First-principles data

* BeCu2 [I4/mmm], on the lattice of BeAu2: HSE06 theoretical band-gap energy 0.00 eV
* Sr₂Mg₂Pt₂Si₃Ge [C2, #5]: HSE03 theoretical band-gap energy 0.00 eV
* Ga3AlSb4 [Amm2], +2.4% uniaxial strain along [001], other dimensions held: HSE06 theoretical band-gap energy 0.68 eV
* RbScMgBr₆ [P312, #149]: N12-SX theoretical band-gap energy 4.71 eV
* Zr₂AgAuZn₂ [P6̄m2, #187], at 2.5 GPa: LDA theoretical band-gap energy 0.00 eV
* CsNaHgSe₂ [I4̄m2, #119]: r2SCAN0 theoretical band-gap energy 2.19 eV
* Pt4S3Se5 [P3m1], +1% biaxial strain in the (0001) plane: rVV10 theoretical band-gap energy 0.00 eV
* GaAl2NAs2 [Imm2]: MVS theoretical band-gap energy 0.48 eV
* MgTi₂Cu₃ [P4/mmm, #123], on the lattice of MgTi2Pd3: HSE06 theoretical band-gap energy 0.00 eV
* HfTi₅N₆ [P6̄m2, #187]: r2SCAN+SOC theoretical band-gap energy 0.00 eV
* NH₄At [Imm2, #44], +2% biaxial strain in the (001) plane: HSE06 theoretical band-gap energy 3.81 eV
* Pb₂SiO₄ [I4/mmm, #139]: HSE06 theoretical band-gap energy 2.11 eV